Calculated properties

Compound; Symmetry; Functional; net magnetization [μ_B/atom]
Rb₃Y₂ScSe₃S₃; C2/m, no. 12; r²SCAN; 0.0
Na₃LaN; P4/nmm, no. 129; r²SCAN; 0.0